DFT results

LC-ωPBE predicts that a Si dangling bond back-bonded to three C atoms near the interface of SiO2 on the polar (0001) and (000-1) faces of 4H-SiC (0.8 Å into the 4H-SiC from interface 1, the Si face, (0001), of 4H-SiC against SiO2, total charge 0, reaction: Si• + H2S → Si-SH + H) (remark: one path at one site in one model; not checked against measurements) has an initial-state energy relative to the isolated neutral dangling bond and gas-phase H2S of 0.80 eV and an energy of the final state with respect to the neutral dangling bond plus free H2S of 2.36 eV.